Calculated properties

* gas-phase dissociation Hf(MeCp)(NMe2)3 → Hf(NMe2)3 + MeCp: B2GP-PLYP-D3(BJ)//ωB97X-D3(BJ) (remark: not checked against measurements) bond dissociation energy (BDE) at 0 K 4.48 eV
* cleavage of the RuH–O bond in gas-phase Ru(O)H: r²SCAN-D4//ωB97X-D3(BJ) (remark: not checked against measurements) bond dissociation energy (BDE) at 0 K 5.35 eV
* gas-phase dissociation GaBr3(NCMe) → GaBr2(NCMe) + Br, NCMe: acetonitrile: r²SCAN-D4//ωB97X-D3(BJ) (remark: not checked against measurements) bond dissociation energy (BDE) at 0 K 3.73 eV
* cleavage of the OsH3–H bond in gas-phase OsH4: B2GP-PLYP-D3(BJ)//ωB97X-D3(BJ) (remark: not checked against measurements) bond dissociation energy (BDE) at 0 K 2.91 eV
* gas-phase dissociation MoCp2(NH2)2 → MoCp2(NH2) + NH2: ωB97M-V//ωB97X-D3(BJ) (remark: not checked against measurements) bond dissociation energy (BDE) at 0 K 1.98 eV
* cleavage of the InH2–OH bond in gas-phase InH2(OH): PBE0-D3(BJ)//ωB97X-D3(BJ) (remark: not checked against measurements) bond dissociation energy (BDE) at 0 K 3.78 eV
* gas-phase dissociation RhMe → Rh + CH3: CCSD(T)//ωB97X-D3(BJ) (remark: not checked against measurements; a ground state's spin is unsure; an atom's spin-orbit lowering may be too small) bond dissociation energy (BDE) at 0 K 2.37 eV
* cleavage of the P(SiH3)–H bond in gas-phase PH(SiH3): r²SCAN-D4//ωB97X-D3(BJ) (remark: not checked against measurements) bond dissociation energy (BDE) at 0 K 3.22 eV